| formula | symmetry | method | volume [Å³/atom] |
|---|---|---|---|
| Hf2ON2 | #71 | r²SCAN | 13.6 |